Simulation summary

crystal & space group & case & theory & remark & result \\
\hline
SiC & No. 186 & Se substituting for Si at the (0001) stacking fault, (4,1) in Zhdanov notation,, 4H polytype, Zhdanov numbers counted towards the Si face, charge 0 & HSE06 on r2SCAN geometries (VASP) & not checked against measurements; a lower structure may be missing & stacking-fault segregation energy (site closest to the fault plane, bulk k-site reference, negative if favorable) 0.052 eV; E_seg at the lowest-energy site near the fault (referenced to the cubic site in the bulk, negative means bound) -0.014 eV \\
Ge & No. 227 & Ar in an interstitial site at the intrinsic (111) stacking fault, charge 0 & PBEsol on rescaled r2SCAN geometries (VASP) & not checked against measurements & defect–fault interaction energy at the energetically preferred fault site, negative if attractive -1.275 eV \\
InAs & No. 216 & substitutional Ga on the In sublattice at an anti-phase boundary on (110), after sliding sideways from the ideal structure, charge 0 & r²SCAN & not checked against measurements; the reference site may not be converged & segregation energy at the site closest to the fault plane (negative = bound) -0.065 eV \\
MoSi2 & I4/mmm & Mg on Mo's site at the stacking fault on (110), with a shift of 1/4[1-11] & r²SCAN & not checked against measurements & segregation energy at the site closest to the fault plane (negative = bound) 0.225 eV; E_seg at the most stable site near the fault, negative for binding -0.171 eV \\